First-principles data

formula & system & functional & remark & mean effective coordination number of Sr & mean bond length of Sr [Å] & mean Bader charge of Sr [e] & shortest distance from Sr to O vacancy [Å] & mean change in the bond vectors far from the dopants [Å] \\
\hline
vacuum-separated ZrO₂ (111) slab containing 6 cation layers and constructed from the monoclinic structure (space group P21/c) & unpassivated, 49 Å² surface cell containing 1 Sr_Zr and 1 oxygen vacancy, dopants mid-slab & r²SCAN+rVV10 & not checked against measurements & 6.2 & 2.453 & 1.60 & 1.67 & 0.05 \\